Simulation summary

PET-OMat-S (machine-learned potential) gives MoSSe (P6_3mc) (remark: doubtful: it includes the strain energy of another functional's geometry) a formation energy of -0.76 eV per atom. LDA predicts that Ir3Pt (P2/m) (remark: doubtful: it includes the strain energy of another functional's geometry) has a formation energy of 0.34 eV per atom. r2SCAN predicts that Au4P4PbSn (Amm2) (remark: doubtful: it includes the strain energy of another functional's geometry) has a formation energy of -0.16 eV per atom. PBEsol gives GeO8Si2Zr (Pm) a formation energy of -2.61 eV per atom.